Relaxed structures from a DFT study of the reaction O-H* + O-GeF3* → (O)2GeF2* + HF (later ligand exchange; following O-H* + GeF4 → O-GeF3* + HF; the grafted Ge is bonded to one O and one OH of the surface) on amorphous SiO2 with 4.1 OH per nm²

They can include metastable forms and reference structures, such as a clean host or a free molecule. Learned potentials proposed many of the starting structures, and made any amorphous part.

A slab (F3GeH11O60Si29), relaxed in r2SCAN+rVV10 with the first 34 atoms held:
104
Lattice="12.0481 0 0 -0.1842 12.0409 0 0 0 25" pbc="T T F"
H 6.495 8.504 6
H 1.397 2.37 6.221
H 5.891 4.253 6.189
H 11.44 11.547 6.235
O 0.269 11.591 6.618
O 0.771 2.226 6.933
O 8.161 3.645 7.092
H 10.633 4.226 7.212
Si 6.606 3.958 7.436
Si 6.571 8.685 7.449
Si 0.771 0.764 7.654
O 7.192 10.182 7.744
H 2.94 4.14 7.884
Si 9.444 3.98 8.027
O 5.941 2.668 8.148
O 7.549 7.546 8.092
O 5.076 8.57 8.086
O 2.237 0.405 8.21
O 6.488 5.182 8.481
O 9.145 0.083 8.704
O 11.695 0.874 8.784
O 9.067 5.368 8.81
O 3.884 10.753 8.875
O 9.703 2.679 8.951
Si 7.654 6.183 8.968
Si 7.948 10.878 9.001
Si 3.326 0.06 9.347
Si 10.2 1.178 9.301
Si 4.285 9.267 9.312
O 8.806 9.659 9.647
O 2.968 8.441 9.835
O 6.863 11.426 10.101
O 5.329 9.28 10.562
O 2.308 11.819 10.685
Si 3.009 4.295 9.33
O 3.004 5.891 9.458
O 4.473 1.164 9.662
Si 5.36 2.518 9.667
O 4.382 3.75 9.986
O 1.805 3.583 10.151
O 7.318 6.434 10.529
Si 2.848 7.019 10.573
O 6.524 2.629 10.813
O 10.33 1.091 10.904
Si 9.204 9.476 11.213
O 1.409 6.787 11.282
O 11.733 3.258 11.549
O 10.685 10.011 11.489
O 4.14 7.022 11.569
Si 1.302 3.306 11.671
O 9.003 7.967 11.721
Si 7.102 11.481 11.703
O 9.039 3.174 11.786
Si 10.453 2.354 11.921
Si 4.961 8.395 11.91
Si 7.605 2.439 12.005
Si 7.658 7.086 11.961
Si 2.014 0.282 12.143
O 7.93 0.861 12.067
O 8.187 10.367 12.105
O 1.966 1.916 12.218
O 0.33 11.802 12.364
O 6.409 7.996 12.496
O 1.698 4.57 12.634
Si 1.17 6.113 12.747
O 5.859 11.285 12.72
O 3.962 9.245 12.848
Si 11.437 10.581 12.802
O 7.949 6.018 13.126
O 11.7 6.13 13.324
O 0.253 9.325 13.325
O 2.762 11.61 13.268
O 10.714 1.816 13.409
O 7.123 2.763 13.532
O 1.946 7.165 13.726
O 10.379 11.22 13.878
Si 3.349 10.256 13.957
Si 1.145 8.448 14.365
H 7.996 10.325 14.43
Si 5.943 11.218 14.365
Si 10.333 0.683 14.492
Si 8.24 6.316 14.706
O 8.769 0.977 14.836
Si 7.381 1.791 14.808
O 9.7 7.014 14.821
O 6.222 0.687 14.931
Si 11.233 6.523 14.854
O 2.266 9.485 14.886
O 7.137 10.234 14.861
O 4.561 10.65 14.94
H 7.08 8.184 15.261
O 8.239 4.857 15.408
O 7.122 7.231 15.409
O 0.09 7.785 15.394
O 11.242 0.774 15.813
O 11.471 5.204 15.753
O 7.232 2.687 16.195
H 11.082 1.523 16.397
H 11.175 5.252 16.67
H 6.654 2.323 16.875
Ge 8.511 4.225 16.986
F 9.672 2.956 17.056
F 9.516 5.45 17.703
F 7.33 4.158 18.217

A slab (F3GeH11O60Si29), relaxed in r2SCAN+rVV10 with the first 34 atoms held:
104
Lattice="12.0481 0 0 -0.1842 12.0409 0 0 0 25" pbc="T T F"
H 6.495 8.504 6
H 1.397 2.37 6.221
H 5.891 4.253 6.189
H 11.44 11.547 6.235
O 0.269 11.591 6.618
O 0.771 2.226 6.933
O 8.161 3.645 7.092
H 10.633 4.226 7.212
Si 6.606 3.958 7.436
Si 6.571 8.685 7.449
Si 0.771 0.764 7.654
O 7.192 10.182 7.744
H 2.94 4.14 7.884
Si 9.444 3.98 8.027
O 5.941 2.668 8.148
O 7.549 7.546 8.092
O 5.076 8.57 8.086
O 2.237 0.405 8.21
O 6.488 5.182 8.481
O 9.145 0.083 8.704
O 11.695 0.874 8.784
O 9.067 5.368 8.81
O 3.884 10.753 8.875
O 9.703 2.679 8.951
Si 7.654 6.183 8.968
Si 7.948 10.878 9.001
Si 3.326 0.06 9.347
Si 10.2 1.178 9.301
Si 4.285 9.267 9.312
O 8.806 9.659 9.647
O 2.968 8.441 9.835
O 6.863 11.426 10.101
O 5.329 9.28 10.562
O 2.308 11.819 10.685
Si 3.009 4.295 9.33
O 3.005 5.891 9.458
O 4.473 1.164 9.661
Si 5.361 2.518 9.667
O 4.382 3.75 9.986
O 1.805 3.584 10.151
O 7.318 6.433 10.529
Si 2.848 7.019 10.573
O 6.524 2.629 10.813
O 10.33 1.09 10.904
Si 9.204 9.477 11.214
O 1.409 6.787 11.282
O 11.733 3.258 11.548
O 10.684 10.011 11.49
O 4.14 7.023 11.569
Si 1.303 3.306 11.671
O 9.004 7.967 11.721
Si 7.102 11.481 11.703
O 9.039 3.174 11.786
Si 10.454 2.354 11.921
Si 4.961 8.395 11.91
Si 7.605 2.439 12.005
Si 7.659 7.086 11.961
Si 2.014 0.283 12.143
O 7.93 0.86 12.068
O 8.186 10.367 12.106
O 1.966 1.915 12.218
O 0.33 11.803 12.364
O 6.409 7.996 12.495
O 1.698 4.569 12.635
Si 1.169 6.113 12.747
O 5.858 11.285 12.72
O 3.962 9.245 12.848
Si 11.437 10.581 12.802
O 7.949 6.019 13.126
O 11.699 6.132 13.323
O 0.253 9.325 13.325
O 2.762 11.61 13.268
O 10.715 1.816 13.408
O 7.124 2.763 13.532
O 1.946 7.165 13.725
O 10.38 11.221 13.88
Si 3.349 10.255 13.957
Si 1.145 8.448 14.365
H 7.998 10.33 14.443
Si 5.942 11.218 14.365
Si 10.334 0.683 14.493
Si 8.24 6.317 14.706
O 8.77 0.976 14.836
Si 7.382 1.791 14.808
O 9.7 7.015 14.822
O 6.223 0.688 14.93
Si 11.233 6.524 14.853
O 2.266 9.485 14.886
O 7.135 10.233 14.863
O 4.56 10.651 14.94
H 7.079 8.185 15.258
O 8.239 4.858 15.409
O 7.122 7.232 15.41
O 0.09 7.785 15.395
O 11.472 5.204 15.75
O 11.243 0.777 15.813
O 7.233 2.688 16.194
H 11.082 1.526 16.396
H 11.188 5.255 16.671
H 6.657 2.325 16.875
Ge 8.513 4.223 16.985
F 9.674 2.953 17.051
F 9.52 5.445 17.704
F 7.334 4.155 18.218

A slab (F3GeH11O60Si29), relaxed in r2SCAN+rVV10 with the first 34 atoms held:
104
Lattice="12.0481 0 0 -0.1842 12.0409 0 0 0 25" pbc="T T F"
H 6.495 8.504 6
H 1.397 2.37 6.221
H 5.891 4.253 6.189
H 11.44 11.547 6.236
O 0.269 11.59 6.618
O 0.771 2.226 6.933
O 8.161 3.645 7.092
H 10.634 4.226 7.212
Si 6.606 3.958 7.436
Si 6.571 8.685 7.449
Si 0.771 0.764 7.654
O 7.192 10.182 7.744
H 2.94 4.14 7.884
Si 9.444 3.98 8.027
O 5.941 2.668 8.148
O 7.549 7.546 8.092
O 5.076 8.57 8.086
O 2.237 0.405 8.21
O 6.488 5.182 8.481
O 9.145 0.083 8.704
O 11.695 0.874 8.784
O 9.067 5.368 8.81
O 3.884 10.753 8.875
O 9.703 2.679 8.951
Si 7.654 6.183 8.968
Si 7.948 10.878 9
Si 3.326 0.06 9.346
Si 10.2 1.178 9.301
Si 4.285 9.267 9.312
O 8.806 9.659 9.647
O 2.968 8.441 9.835
O 6.863 11.426 10.101
O 5.329 9.28 10.562
O 2.308 11.819 10.685
Si 3.009 4.295 9.33
O 3.004 5.891 9.458
O 4.473 1.164 9.661
Si 5.36 2.518 9.667
O 4.382 3.75 9.987
O 1.805 3.583 10.151
O 7.319 6.433 10.529
Si 2.848 7.019 10.573
O 6.523 2.629 10.813
O 10.33 1.09 10.904
Si 9.203 9.476 11.214
O 1.409 6.787 11.282
O 11.733 3.258 11.548
O 10.684 10.011 11.49
O 4.14 7.022 11.569
Si 1.303 3.306 11.67
O 9.004 7.967 11.722
Si 7.102 11.481 11.703
O 9.039 3.174 11.785
Si 10.454 2.354 11.921
Si 4.961 8.395 11.91
Si 7.605 2.44 12.005
Si 7.659 7.086 11.961
Si 2.014 0.282 12.143
O 7.929 0.86 12.068
O 8.186 10.367 12.105
O 1.966 1.915 12.218
O 0.33 11.803 12.363
O 6.409 7.995 12.495
O 1.698 4.569 12.634
Si 1.17 6.113 12.747
O 5.858 11.285 12.72
O 3.962 9.245 12.849
Si 11.437 10.581 12.802
O 7.949 6.018 13.126
O 11.699 6.13 13.324
O 0.252 9.325 13.325
O 2.761 11.609 13.267
O 10.715 1.817 13.409
O 7.124 2.764 13.532
O 1.946 7.165 13.725
O 10.38 11.221 13.88
Si 3.349 10.255 13.957
Si 1.145 8.448 14.365
H 7.998 10.33 14.443
Si 5.942 11.218 14.365
Si 10.334 0.684 14.493
Si 8.24 6.317 14.706
O 8.77 0.977 14.837
Si 7.382 1.791 14.807
O 9.7 7.016 14.82
O 6.223 0.688 14.929
Si 11.233 6.524 14.854
O 2.266 9.485 14.886
O 7.135 10.233 14.863
O 4.56 10.651 14.94
H 7.078 8.185 15.257
O 8.24 4.859 15.41
O 7.123 7.232 15.409
O 0.09 7.785 15.394
O 11.242 0.777 15.814
O 11.469 5.205 15.753
O 7.231 2.688 16.193
H 11.08 1.525 16.397
H 11.182 5.256 16.673
H 6.658 2.323 16.876
Ge 8.51 4.224 16.987
F 9.671 2.954 17.055
F 9.515 5.448 17.707
F 7.329 4.156 18.217

A slab (F2GeH10O60Si29), relaxed in r2SCAN+rVV10 with the first 34 atoms held:
102
Lattice="12.0481 0 0 -0.1842 12.0409 0 0 0 25" pbc="T T F"
H 6.495 8.504 6
H 1.397 2.37 6.221
H 5.891 4.253 6.189
H 11.44 11.547 6.236
O 0.269 11.59 6.618
O 0.771 2.226 6.933
O 8.161 3.645 7.092
H 10.634 4.226 7.212
Si 6.606 3.958 7.436
Si 6.571 8.685 7.449
Si 0.771 0.764 7.654
O 7.192 10.182 7.744
H 2.94 4.14 7.884
Si 9.444 3.98 8.027
O 5.941 2.668 8.148
O 7.549 7.546 8.092
O 5.076 8.57 8.086
O 2.237 0.405 8.21
O 6.488 5.182 8.481
O 9.145 0.083 8.704
O 11.695 0.874 8.784
O 9.067 5.368 8.81
O 3.884 10.753 8.875
O 9.703 2.679 8.951
Si 7.654 6.183 8.968
Si 7.948 10.878 9
Si 3.326 0.06 9.346
Si 10.2 1.178 9.301
Si 4.285 9.267 9.312
O 8.806 9.659 9.647
O 2.968 8.441 9.835
O 6.863 11.426 10.101
O 5.329 9.28 10.562
O 2.308 11.819 10.685
Si 3.009 4.291 9.33
O 2.997 5.887 9.458
O 4.473 1.165 9.662
Si 5.365 2.518 9.674
O 4.384 3.751 9.986
O 1.807 3.574 10.152
O 7.317 6.43 10.53
Si 2.849 7.017 10.572
O 6.514 2.627 10.84
O 10.327 1.085 10.903
Si 9.213 9.478 11.209
O 1.411 6.786 11.286
O 11.727 3.253 11.549
O 10.701 9.992 11.486
O 4.144 7.018 11.563
Si 1.297 3.297 11.67
O 9.007 7.968 11.709
Si 7.103 11.475 11.704
O 9.033 3.168 11.79
Si 10.446 2.35 11.92
Si 4.956 8.396 11.906
Si 7.599 2.434 12.037
Si 7.656 7.101 11.951
Si 2.017 0.272 12.148
O 7.922 0.855 12.081
O 8.204 10.374 12.1
O 1.953 1.905 12.223
O 0.341 11.774 12.379
O 6.408 8.009 12.487
O 1.692 4.561 12.635
Si 1.173 6.107 12.748
O 5.858 11.253 12.71
O 3.945 9.234 12.841
Si 11.445 10.551 12.807
O 7.95 6.062 13.142
O 11.703 6.132 13.329
O 0.243 9.289 13.346
O 2.771 11.606 13.271
O 10.711 1.804 13.406
O 7.163 2.755 13.577
O 1.96 7.147 13.729
O 10.379 11.189 13.877
Si 3.354 10.247 13.958
Si 1.159 8.425 14.378
Si 5.95 11.211 14.358
Si 10.346 0.656 14.479
H 8.028 10.379 14.482
Si 8.226 6.449 14.703
O 9.711 7.095 14.812
O 6.238 0.676 14.902
O 8.795 0.932 14.862
Si 7.407 1.773 14.867
Si 11.219 6.527 14.85
O 2.269 9.477 14.888
O 7.15 10.227 14.853
O 4.574 10.628 14.933
H 7.082 8.356 15.189
O 7.128 7.403 15.369
O 0.123 7.74 15.418
O 8.237 5.04 15.483
O 11.375 5.174 15.721
O 11.308 0.74 15.77
H 11.353 1.561 16.264
O 7.283 2.582 16.265
H 10.961 5.086 16.583
Ge 7.92 4.065 16.834
F 9.428 3.813 17.612
F 6.898 4.737 18.001

A slab (F2GeH10O60Si29), relaxed in r2SCAN+rVV10 with the first 34 atoms held:
102
Lattice="12.0481 0 0 -0.1842 12.0409 0 0 0 25" pbc="T T F"
H 6.495 8.504 6
H 1.397 2.37 6.221
H 5.891 4.253 6.189
H 11.44 11.547 6.236
O 0.269 11.59 6.618
O 0.771 2.226 6.933
O 8.161 3.645 7.092
H 10.634 4.226 7.212
Si 6.606 3.958 7.436
Si 6.571 8.685 7.449
Si 0.771 0.764 7.654
O 7.192 10.182 7.744
H 2.94 4.14 7.884
Si 9.444 3.98 8.027
O 5.941 2.668 8.148
O 7.549 7.546 8.092
O 5.076 8.57 8.086
O 2.237 0.405 8.21
O 6.488 5.182 8.481
O 9.145 0.083 8.704
O 11.695 0.874 8.784
O 9.067 5.368 8.81
O 3.884 10.753 8.875
O 9.703 2.679 8.951
Si 7.654 6.183 8.968
Si 7.948 10.878 9
Si 3.326 0.06 9.346
Si 10.2 1.178 9.301
Si 4.285 9.267 9.312
O 8.806 9.659 9.647
O 2.968 8.441 9.835
O 6.863 11.426 10.101
O 5.329 9.28 10.562
O 2.308 11.819 10.685
Si 3.004 4.296 9.331
O 2.996 5.892 9.46
O 4.473 1.164 9.661
Si 5.361 2.519 9.67
O 4.377 3.749 9.986
O 1.797 3.592 10.156
O 7.319 6.432 10.53
Si 2.847 7.02 10.577
O 6.518 2.63 10.824
O 10.329 1.088 10.905
Si 9.216 9.48 11.208
O 1.411 6.789 11.295
O 10.701 10.008 11.477
O 11.727 3.254 11.565
O 4.144 7.02 11.566
Si 1.298 3.31 11.676
O 9.009 7.97 11.711
Si 7.105 11.472 11.703
O 9.032 3.167 11.797
Si 10.445 2.347 11.928
Si 4.958 8.397 11.908
Si 7.594 2.433 12.023
Si 7.66 7.098 11.954
Si 2.024 0.288 12.145
O 7.921 0.855 12.073
O 8.206 10.373 12.102
O 1.968 1.921 12.218
O 0.341 11.804 12.373
O 6.409 8.001 12.494
O 1.686 4.572 12.647
O 5.865 11.243 12.713
Si 1.173 6.121 12.764
O 3.945 9.242 12.834
Si 11.45 10.575 12.794
O 7.96 6.047 13.135
O 0.268 9.318 13.311
O 2.783 11.625 13.265
O 10.702 1.81 13.421
O 11.708 6.148 13.361
O 7.126 2.751 13.553
O 1.961 7.171 13.735
Si 3.362 10.263 13.95
O 10.384 11.205 13.868
Si 1.169 8.464 14.364
H 8.017 10.313 14.447
Si 5.957 11.193 14.36
Si 10.319 0.659 14.49
Si 8.286 6.395 14.695
O 8.762 0.947 14.846
Si 7.363 1.769 14.842
O 9.725 7.133 14.772
O 6.212 0.663 14.899
Si 11.242 6.593 14.884
O 2.274 9.51 14.884
O 7.151 10.208 14.859
O 4.58 10.614 14.934
H 7.054 8.198 15.284
O 8.462 4.963 15.423
O 7.143 7.245 15.43
O 0.126 7.825 15.416
O 11.238 0.746 15.809
H 10.994 4.574 15.906
O 11.47 5.405 15.946
O 7.225 2.617 16.222
H 11.057 1.443 16.445
Ge 8.25 3.893 16.727
F 9.825 3.242 17.001
F 7.73 4.575 18.178

A slab (F2GeH10O60Si29), relaxed in r2SCAN+rVV10 with the first 34 atoms held:
102
Lattice="12.0481 0 0 -0.1842 12.0409 0 0 0 25" pbc="T T F"
H 6.495 8.504 6
H 1.397 2.37 6.221
H 5.891 4.253 6.189
H 11.44 11.547 6.236
O 0.269 11.59 6.618
O 0.771 2.226 6.933
O 8.161 3.645 7.092
H 10.634 4.226 7.212
Si 6.606 3.958 7.436
Si 6.571 8.685 7.449
Si 0.771 0.764 7.654
O 7.192 10.182 7.744
H 2.94 4.14 7.884
Si 9.444 3.98 8.027
O 5.941 2.668 8.148
O 7.549 7.546 8.092
O 5.076 8.57 8.086
O 2.237 0.405 8.21
O 6.488 5.182 8.481
O 9.145 0.083 8.704
O 11.695 0.874 8.784
O 9.067 5.368 8.81
O 3.884 10.753 8.875
O 9.703 2.679 8.951
Si 7.654 6.183 8.968
Si 7.948 10.878 9
Si 3.326 0.06 9.346
Si 10.2 1.178 9.301
Si 4.285 9.267 9.312
O 8.806 9.659 9.647
O 2.968 8.441 9.835
O 6.863 11.426 10.101
O 5.329 9.28 10.562
O 2.308 11.819 10.685
Si 3.009 4.293 9.33
O 2.995 5.889 9.457
O 4.472 1.166 9.662
Si 5.365 2.519 9.674
O 4.383 3.752 9.986
O 1.806 3.58 10.155
O 7.324 6.425 10.534
Si 2.848 7.018 10.572
O 6.515 2.631 10.838
O 10.33 1.084 10.903
Si 9.21 9.476 11.21
O 1.41 6.787 11.288
O 10.7 9.991 11.484
O 11.728 3.253 11.551
O 4.144 7.018 11.563
Si 1.297 3.3 11.672
O 9.005 7.967 11.715
Si 7.104 11.479 11.701
O 9.037 3.169 11.782
Si 10.447 2.349 11.92
Si 4.957 8.395 11.906
Si 7.602 2.439 12.033
Si 7.656 7.094 11.961
Si 2.017 0.276 12.146
O 7.922 0.859 12.076
O 8.205 10.378 12.1
O 1.955 1.908 12.222
O 0.34 11.778 12.377
O 6.408 8.009 12.484
O 1.687 4.563 12.642
O 5.854 11.258 12.702
Si 1.174 6.112 12.752
O 3.943 9.236 12.837
Si 11.446 10.552 12.801
O 7.941 6.065 13.164
O 0.254 9.293 13.336
O 2.772 11.611 13.271
O 10.71 1.803 13.406
O 11.712 6.141 13.351
O 7.177 2.762 13.574
O 1.97 7.151 13.729
O 10.383 11.183 13.882
Si 3.361 10.254 13.953
Si 5.952 11.224 14.349
Si 1.171 8.433 14.368
H 8.03 10.4 14.442
Si 10.343 0.661 14.477
Si 8.216 6.481 14.726
O 9.718 7.083 14.805
O 7.162 10.249 14.837
O 6.234 0.687 14.888
O 8.785 0.893 14.85
Si 7.419 1.773 14.866
Si 11.226 6.545 14.879
O 2.273 9.489 14.887
O 4.581 10.63 14.928
H 7.089 8.434 15.133
O 7.135 7.487 15.342
O 0.141 7.762 15.423
O 8.188 5.131 15.609
O 11.316 0.898 15.743
O 11.274 5.272 15.868
F 5.413 4.664 16.028
O 7.325 2.608 16.239
H 0.065 4.935 16.183
H 11.396 0.218 16.413
Ge 7.003 4.28 16.501
F 7.115 4.588 18.162

A slab (F2GeH10O60Si29), relaxed in r2SCAN+rVV10 with the first 34 atoms held:
102
Lattice="12.0481 0 0 -0.1842 12.0409 0 0 0 25" pbc="T T F"
H 6.495 8.504 6
H 1.397 2.37 6.221
H 5.891 4.253 6.189
H 11.44 11.547 6.236
O 0.269 11.59 6.618
O 0.771 2.226 6.933
O 8.161 3.645 7.092
H 10.634 4.226 7.212
Si 6.606 3.958 7.436
Si 6.571 8.685 7.449
Si 0.771 0.764 7.654
O 7.192 10.182 7.744
H 2.94 4.14 7.884
Si 9.444 3.98 8.027
O 5.941 2.668 8.148
O 7.549 7.546 8.092
O 5.076 8.57 8.086
O 2.237 0.405 8.21
O 6.488 5.182 8.481
O 9.145 0.083 8.704
O 11.695 0.874 8.784
O 9.067 5.368 8.81
O 3.884 10.753 8.875
O 9.703 2.679 8.951
Si 7.654 6.183 8.968
Si 7.948 10.878 9
Si 3.326 0.06 9.346
Si 10.2 1.178 9.301
Si 4.285 9.267 9.312
O 8.806 9.659 9.647
O 2.968 8.441 9.835
O 6.863 11.426 10.101
O 5.329 9.28 10.562
O 2.308 11.819 10.685
Si 3.009 4.291 9.33
O 2.997 5.887 9.459
O 4.473 1.165 9.662
Si 5.366 2.518 9.675
O 4.385 3.751 9.986
O 1.807 3.573 10.152
O 7.316 6.43 10.53
Si 2.848 7.018 10.572
O 6.514 2.626 10.841
O 10.328 1.086 10.903
Si 9.213 9.478 11.209
O 1.41 6.786 11.287
O 11.727 3.255 11.548
O 10.702 9.991 11.485
O 4.144 7.018 11.563
Si 1.297 3.297 11.669
O 9.007 7.968 11.709
Si 7.104 11.475 11.703
O 9.033 3.168 11.791
Si 10.447 2.35 11.919
Si 4.955 8.396 11.906
Si 7.599 2.433 12.038
Si 7.655 7.101 11.951
Si 2.017 0.272 12.148
O 7.924 0.854 12.081
O 8.204 10.373 12.1
O 1.952 1.905 12.223
O 0.34 11.773 12.378
O 6.408 8.009 12.487
O 1.693 4.56 12.634
Si 1.174 6.106 12.749
O 5.859 11.255 12.711
O 3.945 9.235 12.841
Si 11.445 10.55 12.806
O 7.949 6.062 13.142
O 11.704 6.13 13.331
O 0.244 9.288 13.346
O 2.771 11.607 13.272
O 10.714 1.804 13.405
O 7.165 2.753 13.58
O 1.961 7.148 13.729
O 10.377 11.188 13.874
Si 3.354 10.248 13.959
Si 1.16 8.425 14.378
Si 5.953 11.209 14.358
Si 10.351 0.655 14.478
H 8.025 10.359 14.465
Si 8.228 6.447 14.703
O 9.712 7.094 14.812
O 7.15 10.219 14.848
O 6.246 0.671 14.906
O 8.802 0.934 14.865
Si 7.412 1.771 14.87
Si 11.22 6.526 14.852
O 2.27 9.477 14.889
O 4.576 10.628 14.933
H 7.078 8.351 15.19
O 7.128 7.399 15.372
O 0.124 7.74 15.418
O 8.241 5.037 15.481
O 11.376 5.175 15.726
O 11.322 0.733 15.762
H 11.404 1.562 16.237
O 7.285 2.582 16.267
H 10.937 5.072 16.573
Ge 7.914 4.069 16.835
F 9.417 3.828 17.625
F 6.88 4.743 17.99

A slab (F2GeH10O60Si29), relaxed in r2SCAN+rVV10 with the first 34 atoms held:
102
Lattice="12.0481 0 0 -0.1842 12.0409 0 0 0 25" pbc="T T F"
H 6.495 8.504 6
H 1.397 2.37 6.221
H 5.891 4.253 6.189
H 11.44 11.547 6.236
O 0.269 11.59 6.618
O 0.771 2.226 6.933
O 8.161 3.645 7.092
H 10.634 4.226 7.212
Si 6.606 3.958 7.436
Si 6.571 8.685 7.449
Si 0.771 0.764 7.654
O 7.192 10.182 7.744
H 2.94 4.14 7.884
Si 9.444 3.98 8.027
O 5.941 2.668 8.148
O 7.549 7.546 8.092
O 5.076 8.57 8.086
O 2.237 0.405 8.21
O 6.488 5.182 8.481
O 9.145 0.083 8.704
O 11.695 0.874 8.784
O 9.067 5.368 8.81
O 3.884 10.753 8.875
O 9.703 2.679 8.951
Si 7.654 6.183 8.968
Si 7.948 10.878 9
Si 3.326 0.06 9.346
Si 10.2 1.178 9.301
Si 4.285 9.267 9.312
O 8.806 9.659 9.647
O 2.968 8.441 9.835
O 6.863 11.426 10.101
O 5.329 9.28 10.562
O 2.308 11.819 10.685
Si 3.004 4.296 9.331
O 2.995 5.892 9.46
O 4.473 1.165 9.661
Si 5.361 2.519 9.67
O 4.377 3.75 9.986
O 1.797 3.591 10.157
O 7.32 6.432 10.531
Si 2.846 7.02 10.577
O 6.517 2.63 10.825
O 10.329 1.088 10.905
Si 9.217 9.48 11.208
O 1.411 6.789 11.297
O 10.703 10.007 11.475
O 11.727 3.253 11.565
O 4.144 7.02 11.566
Si 1.298 3.309 11.677
O 9.009 7.971 11.711
Si 7.106 11.472 11.702
O 9.032 3.167 11.796
Si 10.445 2.347 11.928
Si 4.958 8.397 11.907
Si 7.595 2.433 12.024
Si 7.66 7.099 11.955
Si 2.025 0.287 12.145
O 7.921 0.855 12.072
O 8.209 10.375 12.102
O 1.968 1.92 12.219
O 0.343 11.803 12.374
O 6.409 8.003 12.492
O 1.686 4.571 12.648
O 5.866 11.244 12.713
Si 1.172 6.12 12.765
O 3.944 9.242 12.833
Si 11.452 10.572 12.792
O 7.959 6.052 13.14
O 0.27 9.315 13.308
O 2.785 11.625 13.266
O 10.701 1.809 13.421
O 11.708 6.147 13.362
O 7.131 2.751 13.555
O 1.962 7.169 13.736
Si 3.362 10.263 13.95
O 10.385 11.201 13.866
Si 1.17 8.463 14.363
Si 5.957 11.194 14.36
Si 10.321 0.655 14.488
H 8.023 10.328 14.459
Si 8.276 6.414 14.7
O 8.762 0.935 14.841
Si 7.368 1.766 14.843
O 9.725 7.132 14.777
O 6.212 0.664 14.899
Si 11.242 6.593 14.886
O 2.274 9.51 14.883
O 7.153 10.211 14.859
O 4.582 10.613 14.934
H 7.066 8.243 15.256
O 8.422 4.988 15.444
O 7.143 7.291 15.415
O 0.126 7.825 15.416
O 11.24 0.74 15.806
H 11.006 4.569 15.911
O 11.472 5.406 15.948
O 7.239 2.61 16.225
H 11.067 1.443 16.437
Ge 8.256 3.892 16.73
F 9.844 3.251 16.962
F 7.764 4.539 18.207
